Calculated properties

Formula	Symmetry	System	Method	Remark	Surface energy [J/m²]
HgZnSi2As4	I-4	(121) surface	DFT (r2SCAN)	may be polar	0.7
AgLaOSe	No. 129	(103)-oriented surface	DFT (r2SCAN)	-	0.8
AlAs2Ca3LiSe2	No. 10	(001)-oriented surface	r2SCAN+rVV10	-	0.8
B2Cd5O10Pb	No. 62	(110)-oriented surface	DFT (r2SCAN)	-	0.8
Br18Cs6InPb5	No. 1	(232)-oriented surface	r2SCAN+rVV10	perhaps lowered by a distortion	0.2
Li6Bi7Te14	R-3	(2-1-13) surface	r2SCAN+rVV10	-	0.4
La2Ni2Se	R-3m	(01-15) surface	DFT (r2SCAN)	-	0.8
Mg11S16TiZn4	No. 139	(100)-oriented surface	DFT (r2SCAN)	-	0.5
AlAsGa5Sb5	No. 25	(011)-oriented surface	r2SCAN+rVV10	-	0.8
As2Ca4O	No. 122	(001)-oriented surface	r2SCAN+rVV10	-	0.8
C4GaV8	No. 12	(001)-oriented surface	r2SCAN+rVV10	-	2.8
Ge6PtSc2	No. 65	(131)-oriented surface	DFT (r2SCAN)	-	1.1
Ba4TiN4	P-1	(101) surface	DFT (r2SCAN)	-	0.4
HMoN3Si	No. 160	(0001)-oriented surface	r2SCAN+D4	may be polar	0.4
ordered Hg0.25Zn0.75S	No. 31	(120)-oriented surface	DFT (r2SCAN)	-	0.4
LaScSe3	No. 62	(100)-oriented surface	r2SCAN+rVV10	-	0.8
CdLa4Ni	No. 216	(331)-oriented surface, no spin	DFT (r2SCAN)	-	0.9
Ir3LaNi2	No. 191	(21-31)-oriented surface, no spin	DFT (r2SCAN)	-	2.2
La4Rh7Ga6	Im-3m	(110) surface	DFT (r2SCAN)	-	1.2
Zn3Si5C2N6	I-43m	(211) surface	DFT (r2SCAN)	may be polar	3.0
Al4Zn3Zr	No. 123	(112)-oriented surface	DFT (r2SCAN)	-	1.1
BBe2N4P	No. 82	(123)-oriented surface	DFT (r2SCAN)	may be polar	3.0
FIrO15Pt7	No. 145	(0001)-oriented surface	DFT (r2SCAN)	-	1.3
O4Rh2Tl	No. 166	(0001)-oriented surface	DFT (r2SCAN)	-	0.1